DFT results

When C impurity at an interstitial site in the Σ75 asymmetric GB of fcc Cu, θ = 52.2°, (3 -4 0)/(2 -11 10) (site ranked 2 of 70 by stability with a machine-learned interatomic potential (1 = most stable), 1.04 solute atoms/nm²) is calculated with RPBE (remark: not checked against measurements), the energy of segregation from the most favorable bulk Cu site (negative for exothermic segregation) is -0.65 eV.